Computed values

At the r2SCAN meta-GGA level, tetragonal Ba2MgGa3Ge4 [P-4m2] shows a density of states at the Fermi level of 0.26 per eV per atom.
At the r²SCAN+rVV10 level, Sr2GaBiP [P21/m] shows a density of states at the Fermi level of 0.41 per eV per atom.